First-principles data

layered hexagonal (held flat) ZnO with Y on 8.33% of the cation sites and compensating vacancies on 4.17% of the cation sites, stress-free, one quasi-random Zn42Y4O48 cell by LDA (remark: not checked against measurements) -> E − Ewz 119.1 meV per formula unit
surface reaction Al(CH₃)₃(ads) + WBr₅(ads) → Al(CH₃)₃Br(ads) + WBr₄(ads) on W(110) by harmonic transition-state theory on r2SCAN+rVV10//rev-vdW-DF2 (remark: the same calculation in rev-vdW-DF2 missed its lab check on barriers; a bond is so stretched that an adsorbate may be little more than its pieces; only an estimate, as no saddle converged) -> common logarithm of the rate constant of the back reaction in s⁻¹ per site, at 300 °C and unit coverages 1.8